Calculated properties

* Ti₂Ni₃Sn₂ [P4̄m2]: DFT-PBE magnetic moment per atom 0.00 μ_B/atom
* InF [P4/nmm]: r²SCAN+U magnetic moment per atom 0.00 μ_B/atom
* Tl2MnO3 [Imma]: r²SCAN+U calculated density 7.90 g/cm³, signed distance to the hull of all other phases (positive above) 64 meV per atom
* Al₂O(CN₂)₂ [P6₃/mmc]: DFT (r2SCAN) formation energy -0.96 eV per atom